Q: What does HSE06 hybrid DFT give for InAl2N3 (Cmc21)?
A: The calculated VBM–CBM gap is 3.01 eV.